| crystal | space group | system | measured | theory | remark | result |
|---|---|---|---|---|---|---|
| InGa2AlO6 | R3 | [0001], [11-20] shear strain component = +2.25% | - | GGA-PBEsol | doubtful | mh* (harmonic average over directions) 2.281 m_0 |
| Na3CaLaSe4 | P-43m | - | - | GGA-PBE | - | mh* (harmonic average over directions) 1.381 m_0 |
| ScAl3O6 | Cm | (100) biaxial strain, ε∥ = +3.6%, ε⊥ = 0 | - | r²SCAN | doubtful | mh* (harmonic average over directions) 3.164 m_0 |
| MgCd2ZnTe4 | P3m1 | - | - | GGA-PBEsol | - | mh* (harmonic average over directions) 0.239 m_0 |
| MoSeTe | R3m | - | - | PBE+D3(BJ) | - | mh* (harmonic average over directions) 1.064 m_0; polycrystalline shear modulus in the Voigt-Reuss-Hill approximation 37.32 GPa; E_VRH 90.76 GPa; elastic constant C11 158.6 GPa; elastic constant C12 36.85 GPa |
| B1 PbS | - | uniaxial strain ∥ [001]: +0.8% | unstrained PbS (Fm-3m): hole mass 0.1 m_e | GGA-PBE | - | mh* (harmonic average over directions) 0.112 m_0 |
| HfSnS4 | P3m1 | - | - | rev-vdW-DF2 | - | mh* (harmonic average over directions) 0.861 m_0 |
| PbHgS2 | P3m1 | - | - | GGA-PBE | - | mh* (harmonic average over directions) 0.738 m_0 |
| GeSi6 | R3m | - | - | TPSS | - | mh* (harmonic average over directions) 0.223 m_0 |
| B3 BeS | - | uniaxial strain ∥ [001]: -3% | - | r²SCAN | - | mh* (harmonic average over directions) 0.455 m_0; strain energy 5.168 meV atom⁻¹; uniaxial stress (tension positive) -3.724 GPa |
| Ge2ZrSiO6 | Pmm2 | at the lattice parameters of Ge2ZrTiO6 | - | GGA-PBEsol | - | mh* (harmonic average over directions) 0.690 m_0 |
| rock-salt KBr | Fm-3m | at 2 GPa | - | PBE+D3 | - | mh* (harmonic average over directions) 1.217 m_0 |
| GeInSbS4 | R3m | - | - | r²SCAN+rVV10 | doubtful: the gap is so narrow that the bands may be inverted | mh* (harmonic average over directions) 0.598 m_0 |
| GaAl2N3 | P3m1 | -2% isotropic strain within the (0001) plane | - | GGA-PBE | - | mh* (harmonic average over directions) 0.691 m_0; strain energy 12.64 meV atom⁻¹; average of the two in-plane principal stresses (tension taken as positive) -9.367 GPa |
| InAl3O6 | R3 | - | - | GGA-PBEsol | - | mh* (harmonic average over directions) 2.124 m_0 |
| In3GaSe3S | P3m1 | (0001) biaxial strain, ε∥ = -2.4%, ε⊥ = 0 | - | PBE+D3(BJ) | - | mh* (harmonic average over directions) 0.220 m_0; strain energy 11.03 meV atom⁻¹; average of the two in-plane principal stresses (tension taken as positive) -2.608 GPa |
| Pb2ZrSnO6 | Amm2 | (100) biaxial strain, ε∥ = -2.25%, ε⊥ = 0 | - | GGA-PBE | - | mh* (harmonic average over directions) 0.528 m_0 |
| ordered Ga0.75Al0.25As | Amm2 | uniaxial strain ∥ [001]: -3% | - | GGA-PBE | - | mh* (harmonic average over directions) 0.073 m_0; strain energy 4.892 meV atom⁻¹; uniaxial stress (tension positive) -2.092 GPa |
| InGaAl2O6 | R3 | - | - | revPBE | doubtful | mh* (harmonic average over directions) 1.652 m_0 |
| KNaH2Se2 | Pm | at the lattice parameters of KNaH2S2 | - | GGA-PBE | - | mh* (harmonic average over directions) 0.684 m_0 |
| Ga2BiSe4 | P4/nnc | - | - | r²SCAN | - | mh* (harmonic average over directions) 0.819 m_0 |
| Al4P3N | P-43m | - | - | LDA | - | mh* (harmonic average over directions) 0.391 m_0; polycrystalline shear modulus in the Voigt-Reuss-Hill approximation 59.22 GPa; E_VRH 149.7 GPa; elastic constant C11 160.0 GPa; elastic constant C12 78.48 GPa |
| Tl6NbAsSe8 | P-43m | (001) biaxial strain, ε∥ = -3%, ε⊥ = 0 | - | GGA-PBE | - | mh* (harmonic average over directions) 0.798 m_0; strain energy 8.843 meV atom⁻¹; average of the two in-plane principal stresses (tension taken as positive) -1.496 GPa |
| ScNbO4 | I-4m2 | - | - | GGA-PBEsol | - | mh* (harmonic average over directions) 1.847 m_0 |